Simulation summary

Calculations on the GaCu4Pd7 (10-10) surface (space group No. 164) (7.3 Å film) with DFT-HSE06 (remark: doubtful: it includes the strain energy of another functional's geometry) yield a surface energy γ of 1.5 J/m2.
Calculations on the Ge3Se4 (110) surface (space group No. 12) (3.6 Å film) with DFT-r2SCAN yield a surface energy γ of 0.3 J/m2.
With BEEF-vdW, we obtain for the (110) surface of SrCa5Zn4 (space group P4/mmm) (10.4 Å film) (remark: doubtful: it includes the strain energy of another functional's geometry) a surface energy γ of 0.6 J/m2.
Calculations on the HgCd3Te4 (11-20) surface (space group No. 156) (11.5 Å film) with DFT (LDA) (remark: doubtful: it includes the strain energy of another functional's geometry) yield a surface energy γ of 0.3 J/m2.
With DFT-r2SCAN, we obtain for the In3Rh2La3 (010) surface (space group No. 12) (9.6 Å film) a surface energy γ of 1.2 J/m2.
Calculations on the NiLaSiN (100) surface (space group No. 129) (9.5 Å film) with DFT-r2SCAN yield a surface energy γ of 1.6 J/m2.
With DFT (LDA), we obtain for the Hg4CdS2Se3 (100) surface (space group No. 119) (6.4 Å film) (remark: doubtful: it includes the strain energy of another functional's geometry) a surface energy γ of 0.4 J/m2.
Calculations on the (11-20) surface of Ni2AgCuIn2 (space group P3m1) (6.5 Å film) with MACE-MPA-0 (machine-learned potential) yield a surface energy γ of 0.8 J/m2.
With DFT-r2SCAN, we obtain for the Zn3Mg3S5Se (010) surface (space group No. 8) (5.9 Å film) a surface energy γ of 0.6 J/m2.
Calculations on the V2ZrCaO8 (100) surface (space group No. 119) (10.5 Å film) with DFT-PBEsol yield a surface energy γ of 0.5 J/m2.
With DFT-r2SCAN, we obtain for the (100) surface of Ba2Sr3Pd (space group Immm) (11.0 Å film) a surface energy γ of 0.5 J/m2.
Calculations on the MgS2 (11-20) surface (space group No. 166) (3.9 Å film) with PET-OMAD-S (machine-learned potential) yield a surface energy γ of 0.5 J/m2.
With DFT-r2SCAN, we obtain for the AlYMg (10-10) surface (space group No. 194) (8.7 Å film) a surface energy γ of 1.5 J/m2.
Calculations on the AgAuTiMg (110) surface (space group No. 216) (11.4 Å film) with DFT-HSE06 (remark: doubtful: it includes the strain energy of another functional's geometry) yield a surface energy γ of 1.3 J/m2.
Calculations on the CrW2 (001) surface (space group No. 63) (4.3 Å film) with MACE-MPA-0 (machine-learned potential) yield a surface energy γ of 2.8 J/m2.
With BEEF-vdW, we obtain for the (010) surface of Cd2ZnS2Te (space group Cm) (6.2 Å film) (remark: doubtful: it includes the strain energy of another functional's geometry) a surface energy γ of 0.3 J/m2.
Calculations on the (111) surface of Ti3In (space group Pm-3m) (11.9 Å film) with r²SCAN+SOC yield a surface energy γ of 1.8 J/m2.
With BEEF-vdW, we obtain for the Y4SeS2 (11-20) surface (space group No. 166) (5.8 Å film) (remark: doubtful: it includes the strain energy of another functional's geometry) a surface energy γ of 1.0 J/m2.
With DFT (LDA), we obtain for the Ga2Ni2Sr (010) surface (space group No. 70) (7.8 Å film) (remark: doubtful: it includes the strain energy of another functional's geometry) a surface energy γ of 1.3 J/m2.
With DFT-PBEsol, we obtain for the AuPtW (100) surface (space group No. 129) (4.2 Å film) a surface energy γ of 2.4 J/m2.
Calculations on the Ce4N2Se3 (110) surface (space group No. 15) (7.8 Å film) with SevenNet-0 (machine-learned potential) yield a surface energy γ of 0.7 J/m2.
Calculations on the Al6Co5Fe (010) surface (space group No. 65) (6.0 Å film) with WC (remark: doubtful: it includes the strain energy of another functional's geometry) yield a surface energy γ of 2.6 J/m2.
Calculations on the PdMoTiZr (110) surface (space group No. 216) (6.8 Å film) with DFT-r2SCAN yield a surface energy γ of 2.2 J/m2.
With DFT-r2SCAN, we obtain for the Al2NiPt (110) surface (space group No. 225) (6.3 Å film) a surface energy γ of 1.4 J/m2.
Calculations on the Pt3Fe (100) surface (space group No. 139) (3.9 Å film) with PBEsol+SOC (remark: doubtful: it includes the strain energy of another functional's geometry) yield a surface energy γ of 2.3 J/m2.
With DFT-PBEsol, we obtain for the (100) surface of AlSiP3 (space group Pnma) (8.8 Å film) (remark: doubtful: the cells may differ in a second way, such as a distortion that only some of them made, so their differences needn't come from the stated change) a surface energy γ of 0.8 J/m2.
With PET-OMat-S (machine-learned potential), we obtain for the SnAg2BeSe4 (100) surface (space group No. 82) (11.8 Å film) a surface energy γ of 0.5 J/m2.
With r²SCAN+D3(BJ), we obtain for the (010) surface of Ca5As4P4 (space group C2/m) (6.0 Å film) a surface energy γ of 0.8 J/m2.
Calculations on the (110) surface of Pd4Cu (space group I4/mmm) (5.8 Å film) with DFT-PBEsol yield a surface energy γ of 1.9 J/m2.
With MACE-MPA-0 (machine-learned potential), we obtain for the (11-20) surface of CuO2Br (space group R-3m) (7.9 Å film) a surface energy γ of 0.2 J/m2.
Calculations on the Ni5Ti (010) surface (space group No. 65) (15.8 Å film) with MS-PBEl (remark: doubtful: it includes the strain energy of another functional's geometry) yield a surface energy γ of 2.3 J/m2.
Calculations on the Rb4OBr2 (100) surface (space group No. 139) (5.4 Å film) with PBEsol+D3 (remark: doubtful: it includes the strain energy of another functional's geometry) yield a surface energy γ of 0.3 J/m2.